With DFT (r2SCAN), we obtain for yttrium hexaboride (Pm-3m) (+1% uniaxial deformation along [111]) a density of states within about 0.2 eV of the Fermi energy of 0.118 states/eV per atom, a strain energy Es of 0.322 meV atom⁻¹ and a uniaxial stress (tension positive) of 1.099 GPa.
With DFT (LDA), we obtain for a sheet of FeCl3 (remark: not the ground state) a net magnetic moment μ of 1.22 Bohr magnetons per atom.
With PET-OMAD-S (machine-learned potential), we obtain for Ga7N5P2 (I-4m2) (+1% uniaxial deformation along [001]) an average volume per atom of 13.5 Å3/atom.
With DFT (r2SCAN), we obtain for Fe4Al3 (I4/mmm) a density of states within about 0.2 eV of the Fermi energy of 0.442 states/eV per atom, a spin polarization near EF of -24.89 % and a max. atomic spin moment ms of 2.605 μ_B.